Simulation summary

hexagonal Ru (P6$_{3}$/mmc), (0001) cleavage through a layer of substitutional Zn on Ru sites, Zn areal density 3.95 nm⁻², i.e. 1 per 4 in-plane primitive cells, uncharged cell, interlayer spacing 2.13 Å at the cut by PBEsol on rescaled r2SCAN geometries (remark: not checked against measurements; may be of another magnetic state) -> W$_{sep}$(with Zn) − W$_{sep}$(pure) per Zn atom for rigid cleavage -1.36 eV, ideal cleavage strength (rigid separation, estimated at the opening where the r2SCAN stress peaks) 36.7 GPa, relative change in cohesive strength vs. the pure crystal (estimated at the r2SCAN peak-stress separation) -12.9 %